- F6KNaZn2 (Fm-3m), +1.5% axial strain in the [001] direction: LAK CBM effective mass 0.47 m0
- TiO2-II (Pbcn), -0.75% biaxial strain in the (100) plane: DFT (PBE) (remark: doubtful) CBM effective mass 2.08 m0 [experimental value: unstrained TiO2 (anatase, I41/amd): electron mass 1 m_e (approximate)]